r2SCAN on HSE06 geometries run on alpha-aluminum(III) oxide, Sb_Al defect, charge -1, spin 1/2, about C3 symmetry, nucleus: Al with 6 O at 1.90 to 1.94 Å, 3.13 Å from the atom with the most spin finished: quadrupole coupling eQVzz/h of ²⁷Al = 1.77 MHz, net spin on the atom (in its Voronoi cell) = -0.001 electrons
PBEsol on HSE06 geometries run on aluminium nitride (AlN), C_i defect, charge 0, spin 1, about Cs symmetry, nucleus: Al with 4 N at 1.87 to 1.90 Å, 4.59 Å from the atom with the most spin, mean of 2 alike (remark: the ground state is unsure) finished: quadrupole coupling eQVzz/h of ²⁷Al = 2.36 MHz, net spin on the atom (in its Voronoi cell) = 0.005 electrons